We ran r²SCAN+rVV10 on F-covered Ir(100) at a coverage of 0.9 F atoms/nm², starting from the clean surface (1.18 nm² cell) (remark: from a provisional projection) and found that its mean F-Ir ICOHP (added F bonded to 2 Ir) is -2.18 eV and its mean F-Ir bond order ICOBI (added F bonded to 2 Ir) is 0.25.